{"compound": "zinc-blende AsGa", "system": "As_Ga–V_Ga, charge 0, spin 1/2, about C1 symmetry, nucleus: As with 4 As at 2.48 Å, part of the defect, 4.67 Å from the atom with the most spin", "method": "PBEsol on HSE06 geometries", "remark": "probably depends on the cell's size; rough, as it's sensitive to the k-mesh; the isotropic part lacks core polarization; in a test radical the isotropic part was over 25% off the all-electron value", "A_iso(⁷⁵As) [MHz]": -3.73, "b(⁷⁵As) (anisotropic hf term, A∥ = a + 2b) [MHz]": -0.03}